First-principles data

4H-SiC, N–F defect pair (N(C)–Fᵢ), 4H polytype, charge +1, spin 1/2, on the quasi-cubic site of C, about Cs symmetry, nucleus: C with 4 Si at 1.88 to 1.92 Å, 3.12 Å from the atom with the most spin, mean of 2 alike / DD-PBE0 on HSE06 geometries (remark: this charge is never the stable one) / isotropic HFCC for ¹³C: 3.25 MHz / dipolar ¹³C hyperfine coupling constant T (A∥ = a_iso + 2T): 1.62 MHz / Voronoi atomic spin population ρ: 0.012 electrons
cubic diamond (C), Al substitutional (Al(C)), charge +1, spin 1, about C3v symmetry, nucleus: C with 4 C at 1.53 to 1.54 Å, 3.73 Å from the atom with the most spin, mean of 6 alike / hybrid DFT (HSE06) (remark: probably depends on the cell's size) / isotropic HFCC for ¹³C: 1.11 MHz / dipolar ¹³C hyperfine coupling constant T (A∥ = a_iso + 2T): 0.94 MHz / Voronoi atomic spin population ρ: 0.011 electrons / s-orbital spin population in the atom's PAW sphere: 0.001 electrons / integrated p spin density inside the atomic PAW sphere: 0.008 electrons